| Crystal | Symmetry | System | Method | Remark | Result |
|---|---|---|---|---|---|
| ceria (CeO2) | Fm-3m | interstitial P, in the growth that favours it most, with chemical potentials relative to the elements of -1.75 eV for P | r2SCAN with HSE06 band edges | a lower state may be missing; an unsure finite-size correction; not checked against measurements | E_form at the VBM (q = +5) -8.54 eV; formation energy with the Fermi level at midgap 0.54 eV |
| the gas-phase dissociative ionization e⁻ + AsMe2(tBu) → AsMe2 + tBu⁺ + 2 e⁻ | - | - | ωB97M-V//ωB97X-D3(BJ) | not checked against measurements | reaction threshold energy from thermochemistry at 0 K 9.05 eV |
| protolytic elimination of CH3OH from HfH(CH3O)3 + H2 to form HfH2(CH3O)2 in the gas phase | - | - | transition-state theory with Eckart tunneling on ωB97M-V//ωB97X-D3(BJ) | this method missed its lab check on rates | log10 P_rxn (per collision, T = 100 °C, high-pressure limit) -22.4; log10 P_rxn (per collision, T = 200 °C, high-pressure limit) -18.1; log10 P_rxn (per collision, T = 300 °C, high-pressure limit) -15.5; log10 P_rxn (per collision, T = 400 °C, high-pressure limit) -13.6 |
| interstitial H in amorphous In-Ga oxide (In:Ga = 1:5) | - | 180-atom sample no. 3 | HSE06 (relaxed in HSE06) + transition-state theory with r2SCAN prefactors | a learned potential made the glass; the activation energy is too high, to judge by measurements | base-10 logarithm of the defect diffusivity in cm²/s at 100 °C in the +1 charge state -21.9; base-10 logarithm of the defect diffusivity in cm²/s at 200 °C in the +1 charge state -17.5 |